Simulation summary

According to PET-OMAD-S (machine-learned potential), a 2D sheet of Si6As5P has a ΔE_mix vs. isostructural 2D SiP and 2D SiAs of 2.040 meV per atom.